First-principles data

[r2SCAN ΔSCF on r2SCAN+rVV10 geometries] bare non-crystalline InGaZnO₄, C atom (bonded to H, 2 C and Zr; one of 5 alike) of intact adsorbed ZrCp(NMe2)3, adsorption density 0.86 nm⁻² (remark: not checked against measurements; one small patch, and a learned potential made the glass; at best metastable, as a reacted form is lower): core-level C 1s binding-energy shift (relative to C bonded to H, 2 C and Zr in gaseous ZrCp(NMe2)3) = 0.91 eV, initial-state part of the C 1s shift (relative to C bonded to H, 2 C and Zr in gaseous ZrCp(NMe2)3) = 1.70 eV, final-state (screening) part of the C 1s shift (relative to C bonded to H, 2 C and Zr in gaseous ZrCp(NMe2)3) = -0.79 eV
[PBEsol + Landauer transport] Σ3 CSL asymmetric tilt boundary in bcc W (GB planes (11 11 4̄) and (1 1 16), rotation axis [11̄0]) (remark: the same calculation in r2SCAN missed its lab check): resistance–area product (RA) = 1.50 fΩ m², mean reflection coefficient for electrons arriving from the (11 11 4̄) grain = 57.2 %, mean reflection coefficient for electrons arriving from the (1 1 16) grain = 59.7 %, Landauer conductance per unit area = 0.3882 ×10¹⁵ S/m²
[optB88-vdW on rev-vdW-DF2 geometries] clean Cu₂O(111), ordered monolayer of the alcohol C12H26O (R-OH → RO* + H*, R = dodecyl, H* on a surface anion), surface density 3.23 molecules per nm², 1 in each cell (remark: this kind of calculation missed its lab check; such changes were mostly too negative; a non-stoichiometric surface may be more stable; protons moved, so the layer isn't quite the equation's product; includes a rearrangement of the surface): work function shift relative to the uncoated surface, from the vacuum potential step in the absence of band bending = -1.95 eV
[LDA + Kubo-Greenwood on PBEsol geometries] tetragonal tungsten silicide (I4/mmm), randomly distributed C interstitials, concentration of 12.2 per 100 host sites, no thermal vibrations, isotropic average (remark: not checked against measurements; the true value may be far higher, owing to localization; the host has few or slow carriers, so it may be off severalfold; the interstitials may not be on their most stable site; another site could change it twofold or more; a cell changed shape, which a film might not allow): ρ_res = 393 micro-ohm cm, residual resistivity per unit defect concentration = 32 μΩ cm per % of sites